Simulation summary

a-Si₃N₄ with 4.3 NH₂/nm² and 4.3 NH/nm², reaction N-H* + HfCp2Cl2 → N-Hf(C5H5)2Cl* + HCl (HfCp2Cl2 = dichlorobis(cyclopentadienyl)hafnium), surface cell area 1.16 nm², p = 10 Pa | transition-state theory on r2SCAN+rVV10 (remark: this method missed its lab check on sticking probabilities; its edge-sharing tetrahedra may be unusually reactive; one patch of a glass that a learned potential made; the adsorbed and transition states count from slightly different forms of the surface; the slab has a lower form) | activation energy of the reaction from the adsorbed state, from the local Arrhenius slope at 250 °C 0.87 eV | base-10 logarithm of the Arrhenius A factor for reaction from the adsorbed precursor state in s⁻¹ at 250 °C 11.5 | log10 of the surface reaction rate constant relative to the adsorbed state, k in s⁻¹, T = 250 °C 3.1